Calculations on a sheet of MoReS2Se2 (biaxial strain ε_∥ = +1.5%) with PBE yield a density of states within about 0.2 eV of the Fermi level of 0.579 states/eV per atom, an energy relative to the unstrained cell of 3.627 meV/atom and a mean in-plane stress, positive in tension of 1.299 N/m.
With LDA (VWN), we obtain for InAlSb2 in Cm (+0.5% biaxial strain in the (100) plane) a density of states within about 0.2 eV of the Fermi level of 0.448 states/eV per atom.